PBEsol at r2SCAN's lattice run on diamond cubic Si, pair made of interstitial O and interstitial C, charge +1, Cs symmetry, local vibrational mode: the highest of 4 finished: harmonic wavenumber for a supercell of 64 lattice sites with single-k-point sampling = 1058 cm^-1